Simulation summary

| Compound | Symmetry | Case | Functional | Remark | Result | experimental value |
|---|---|---|---|---|---|---|
| (110) PtSnTe₄ surface | Imma | 8.5 Å slab | DFT-PBEsol | - | vacuum work function 4.80 eV | - |
| Zn₂HgCd₂S₅ | R3m | - | Stillinger-Weber (force field) | without LO-TO splitting | highest Γ-point phonon frequency 447 1/cm | - |
| WTiMo2Te8 | P3m1 | - | DFT-r2SCAN | - | electronic density of states near the Fermi level (within about 0.4 eV) 0.244 states/eV per atom | - |
| (010) NiLaC₂ surface | Amm2 | 4.6 Å slab | DFT-PBE | - | vacuum work function 3.31 eV | - |
| calcite LuBO₃ | R3̄c | Cl on the O site (Cl_O), x_Cl = 5.56% | DFT-PBEsol | doubtful: the cell's symmetry or starting geometry may have kept it from a lower structure | lattice parameter a 5.034 Å; lattice constant c 16.08 Å; average distance from the dopant atom to the nearest neighboring atom 1.880 Å; atomic volume change ΔΩ/Ω_0 3.566 % | - |
| Ga5InN6 | P3m1 | Pb substituting for Ga (site 1 of 5), 1 in 15 | DFT-HSE06 | doubtful | total spin moment m_s of the cell 0.500 μ_B; largest on-site spin moment 0.085 μ_B | - |
| BiSi₂NbO₈ | I4̄m2 | B on the Si site (B_Si) (site 1 of 2), 1 out of 6 | DFT-PBE | - | lattice parameter a 6.867 Å; lattice constant c 6.014 Å; mean dopant-site bond length (CN = 4) 1.705 Å; atomic volume change ΔΩ/Ω_0 -0.432 % | - |
| NiPtRu₂ | P4mm | - | MACE-MPA-0 (machine-learned potential) | - | bulk modulus B_0 229 GPa | - |
| LiNaSe | F4̄3m | - | AM05 | - | atomic volume 22.5 Å^3/atom | - |
| Fe3Ge | Pm-3m | neutral Fe vacancy, 32-atom cell | DFT-r2SCAN | - | electronic density of states near the Fermi level (within about 0.4 eV) 0.538 states/eV per atom; spin polarization near the Fermi level -5.87 %; total spin moment m_s of the cell 58.6 μ_B; largest on-site spin moment 2.734 μ_B | - |
| (110) chalcopyrite TlCuSe₂ surface | - | 6.2 Å slab | revPBE | doubtful: it includes the strain energy of another functional's geometry | E_surf 0.18 J m⁻² | - |
| La₃Te₂S | I4/mmm | - | PET-OMAD-S (machine-learned potential) | - | elastic stiffness c44 9.66 GPa; highest Gamma-point phonon wavenumber of the calculated cell 273.9 1/cm; VRH Poisson's ratio 0.382; longitudinal wave velocity of the polycrystalline aggregate 3.557 km s⁻¹; v_t (polycrystal) 1.552 km s⁻¹; elastic-constant Debye temperature T_D 167.9 K | - |
| (010) SnGeSb₂Te₅ surface | Cm | 12.4 Å slab | DFT-r2SCAN | - | E_surf 0.14 J m⁻² | - |
| PbS2 | I4/mcm | (100) surface, 9.1 Å film | DFT-PBE | doubtful: it includes the strain energy of another functional's geometry | E_surf 0.36 J m⁻² | - |
| YPd2Sb2 | P4/nmm | (100) surface, 6.7 Å film | r2SCAN+rVV10 | - | electronic density of states near the Fermi level (within about 0.2 eV) 0.360 states/eV per atom | - |
| GeSc2Se2Te2 | Imm2 | (010) surface, 5.7 Å film | DFT-PBEsol | - | electron affinity 4.28 eV | - |
| InGaTe2 | P63mc | - | PBE+D3(BJ) | - | atomic volume 32.4 Å^3/atom | - |
| Bi₃SbSeTe₅ | Pm | - | PBE+D3(BJ) | - | lowest optical-branch frequency at the BZ center (negative for an imaginary mode) 36.56 1/cm | - |
| Sb₂S₂BrI | - | Se on the I site (Se_I) in a sheet, x_Se = 25% | DFT-PBEsol | - | theoretical max. energy gap near E_F 1.496 eV; theoretical occupied-unoccupied gap 0.027 eV | - |
| Na₃PS₄ | - | (001)-cut slab, ≈14-Å-thick layer with the outermost S substituted by O, indices in the ordered crystal's lattice basis | WC | - | electron affinity 2.43 eV | - |
| InBAl2Sb4 | Pmm2 | - | SevenNet-0 (machine-learned potential) | - | atomic volume 27.9 Å^3/atom | - |
| (001) GaCsS₂-mC16 surface | - | 11.1 Å slab | DFT-PBE | - | electron affinity 2.59 eV | - |
| Ge3Si3N8 | Pm | neutral N vacancy (site 5 of 8), 28-atom cell | DFT-PBE | doubtful | total spin moment m_s of the cell 0.346 μ_B; largest on-site spin moment 0.098 μ_B | - |
| (111) K surface | Im3̄m | 13.6 Å slab | MACE-MPA-0 (machine-learned potential) | - | E_surf 0.08 J m⁻² | K (bcc, Im-3m): mean surface energy 0.149 J/m² |